First-principles data

crystal & case & method & remark & ⁷¹Ga quadrupolar coupling constant C_Q [MHz] \\
\hline
amorphous InGaZnO4 quenched at 270 K/ps & Ga atom (bonded to 4 O; 3.18 Å from the defect) at interstitial H (charge +1; as a hydroxyl; nearest metals Zn at 2.6 Å, Ga at 2.7 Å, In at 2.7 Å, Zn at 2.7 Å and Zn at 2.8 Å) & HSE06 on r²SCAN geometries & such values missed their lab check; a learned potential made the glass & -7.0 \\